Ca3NF3 in Pm-3m, cubic, (210) surface plane | r2SCAN+rVV10 | surface energy γ: 1.03 J/m^2
Ba3GeO5 in I4/mcm, tetragonal, (101) surface plane | r²SCAN (remark: may be polar) | surface energy γ: 1.01 J/m^2
CrZr2O6 in P-1, (101) surface | r2SCAN+U+rVV10 | surface energy γ: 1.22 J/m^2
AlGaP2 in P-4m2, tetragonal, (112) surface plane | r2SCAN+rVV10 | surface energy γ: 1.12 J/m^2
Zn3Ni4Mn in I4/mmm, tetragonal, (312) surface plane | r²SCAN | surface energy γ: 1.97 J/m^2
YPdCd2 in Cmcm, (131) surface | r²SCAN | surface energy γ: 1.11 J/m^2
Heusler InAg2La, (100) surface plane | r²SCAN | surface energy γ: 1.05 J/m^2
SrCo2Al9 in P6/mmm, (10-11) surface, no spin | r²SCAN | surface energy γ: 1.49 J/m^2
Pt2Cu13 in P-1, (-111) surface | r²SCAN | surface energy γ: 1.69 J/m^2
Ti2SiC MAX phase, (20-21) surface plane | r²SCAN | surface energy γ: 2.12 J/m^2
TlBe2Hf2 in P4/mbm, tetragonal, (210) surface plane | r²SCAN | surface energy γ: 2.07 J/m^2
SnInCuS4 in Imma, orthorhombic, (101) surface plane | r2SCAN+rVV10 | surface energy γ: 0.65 J/m^2
Sr2CuGeSi2 in Fmmm, (111) surface | r²SCAN | surface energy γ: 0.90 J/m^2
PtS in P42/m, tetragonal, (120) surface plane | r2SCAN+rVV10 (remark: may be polar) | surface energy γ: 1.43 J/m^2
Nb7S8 in P3m1, trigonal, (11-21) surface plane | r²SCAN | surface energy γ: 1.07 J/m^2
Ti2Sc2N3 in C2/m, monoclinic, (11-3) surface plane | r²SCAN | surface energy γ: 1.46 J/m^2
La3PbC in Pm-3m, (100) surface | r2SCAN+rVV10 | surface energy γ: 0.89 J/m^2
LiCuGa2Se4 in I-4, (102) surface | r²SCAN | surface energy γ: 0.49 J/m^2
Cu2ThSi2 in I4/mmm, tetragonal, (104) surface plane | r²SCAN | surface energy γ: 1.47 J/m^2
Al15Cu16BiSe16S16 in C2, monoclinic, (011) surface plane | r²SCAN | surface energy γ: 0.48 J/m^2
CdIn2GeAs4 in I-4, (001) surface | r²SCAN | surface energy γ: 0.75 J/m^2
HfLi2I6 in R-3, rhombohedral, (10-11) surface plane | r2SCAN+D4 | surface energy γ: 0.15 J/m^2
tetragonal Pb2CsCl5, (114) surface plane | r2SCAN+rVV10 | surface energy γ: 0.31 J/m^2
CuPdLi in P4mm, tetragonal, (103) surface plane | r²SCAN | surface energy γ: 1.22 J/m^2